First-principles data

r2SCAN+rVV10 run on α-cristobalite SiO₂(101) with a single-silanol density of 4.9 nm⁻², band of the Si-O stretch of OH bonded to Si (mixed with the motion of the slab's own bonds; the lower in wavenumber of 2 such; 2 modes per cell) at the reacting site after the step O-H* + SiMe3(NC4H8) → O-SiMe2(NC4H8)* + CH4, computational cell 1.6 nm² in area (remark: such values missed their lab check in r2SCAN+rVV10; the product may have lower forms) finished: lowest harmonic frequency in the band = 906 cm⁻¹, upper end of the band's harmonic frequency range = 915 cm⁻¹